Calculated properties

Cu2GeTeSe2 (Imm2) | r2SCAN | bulk modulus: 63 GPa